Formula  Case  Functional  In-Br distance in the product between the atoms that were meant to bond [Å]
clean InAs(110)  etch step *In + *AsH2 + HBr(g) → *In-Br + AsH3(g) (HBr turning AsH2 into AsH3; once the site has reacted with 2 HBr), lateral cell size: 1.57 nm²  r²SCAN+rVV10  3.39